Calculated properties

Compound; Symmetry; Case; Theory; Remark; Result
V4N (vanadium nitride); Pm-3m, cubic; -; WC; -; D(E) averaged from about 0.4 eV below to about 0.4 eV above EF 1.153 states/eV per atom
Mn2Ru4SbAs; P4/mmm; -; TM; -; "D(E) averaged from about 0.4 eV below to about 0.4 eV above EF 0.557 states/eV per atom; DOS spin polarization near EF 87.36 %; largest on-site spin moment 3.587 μ_B"
AgTaS3; Cmcm; -; DFT-r2SCAN; doubtful: the average over energy may be far from the value at the Fermi level itself, and can even change the other way; D(E) averaged from about 0.4 eV below to about 0.4 eV above EF 0.039 states/eV per atom
Zr3GeN; Cmcm, orthorhombic; point defect Hf_Zr (14-fold site), substituted fraction x = 1/18; optB88-vdW; -; D(E) averaged from about 0.4 eV below to about 0.4 eV above EF 0.484 states/eV per atom
Mg5Al9; R-3m; neutral Mg-on-Al antisite (site 2 of 3), 56-atom cell; DFT-PBEsol; -; D(E) averaged from about 0.4 eV below to about 0.4 eV above EF 0.418 states/eV per atom
Ti2MnPt2CuAl2; P-4m2, tetragonal; point defect V_Pt^× (site 2 of 2), 32-atom simulation cell; rev-vdW-DF2; -; D(E) averaged from about 0.4 eV below to about 0.4 eV above EF 0.478 states/eV per atom
FeGeOS; P212121, orthorhombic; -; DFT-HSE06; -; "D(E) averaged from about 0.4 eV below to about 0.4 eV above EF 0.082 states/eV per atom; DOS spin polarization near EF 94.16 %; largest on-site spin moment 2.029 μ_B"
V2Fe3Si; P63/mmc; Nb substituting for V, 1 in 12; DFT-r2SCAN; -; D(E) averaged from about 0.4 eV below to about 0.4 eV above EF 0.730 states/eV per atom
MnAg4Au4Cu2; Cm; -; DFT-r2SCAN; -; "D(E) averaged from about 0.4 eV below to about 0.4 eV above EF 0.286 states/eV per atom; DOS spin polarization near EF -7.31 %; largest on-site spin moment 4.392 μ_B; excess enthalpy over a mechanical mixture of C2/m MnAu8Cu2 and C2/m MnAg8Cu2 -41.41 meV atom⁻¹"
intermetallic Hf6RhSn2; P-62m, hexagonal; point defect Hf_Sn^×, 27-atom simulation cell; DFT-r2SCAN; -; D(E) averaged from about 0.4 eV below to about 0.4 eV above EF 0.773 states/eV per atom
intermetallic Hf4Ru5Zn; P4/mmm, tetragonal; point defect Ru_Zn^×, 40-atom simulation cell; optPBE-vdW; -; D(E) averaged from about 0.4 eV below to about 0.4 eV above EF 0.412 states/eV per atom
NiAs-type IrSn; -; point defect Ca_Sn, Ca doping level: 4.17%; TASK; -; D(E) averaged from about 0.4 eV below to about 0.4 eV above EF 0.386 states/eV per atom